Simulation summary

tetragonal BaIrGa6 (P4/mmm, #123) by r2SCAN → ratio of the second-greatest to the greatest of the three principal plasma energies 1, share of sunlight that a flat surface absorbs 37 %, transmittance of daylight through a film 200 nm thick 0.00 %, plasmonic quality −ε1/ε2 at 555 nm 0.39, reflectance at 555 nm 53 %, contrast of the reflectance between polarisations at 555 nm 28 points
Sc4MgAg3 (Pmmm) by r2SCAN → resistivity at 300 K of a square wire 8 nm wide in r2SCAN, with any correction for spin-orbit coupling 39.5 μΩ cm, Drude lifetime of the electrons at 300 K 8.8 fs, phonon-limited resistivity at 77 K by Ziman's formula in r2SCAN, with any correction for spin-orbit coupling 7.40 μΩ cm, plasma energy in r2SCAN 3.79 eV, rise of the phonon-limited resistivity with temperature at 300 K in r2SCAN, with any correction for spin-orbit coupling 0.353 % per K, ratio of the highest to the lowest resistivity by direction in r2SCAN, with any correction for spin-orbit coupling 1.41
Hf4ZnN2 (Cmcm) by r2SCAN+rVV10 → shear modulus 123 GPa, Young's modulus 305 GPa
hexagonal Y8Sc7Ga (P-6m2, #187) by r2SCAN (remark: the magnetic order is undecided) → magnetic moment 0.34 μB per atom